Task: estimate the PET-OMat-S (machine-learned potential) result for KLaIn2Br6 (R3).
Answer: Hill shear modulus 3.14 GPa, aggregate Young's modulus Y (VRH) 8.60 GPa, elastic constant C11 17.31 GPa, elastic constant C12 12.01 GPa, elastic constant C13 8.45 GPa and elastic constant C33 11.66 GPa

Q: What does SCAN give for ordered Al0.25Ga0.75P0.5As0.25Sb0.25 (Pmm2) (remark: doubtful)?
A: The hole effective mass (harmonic mean over directions) is 0.290 m0.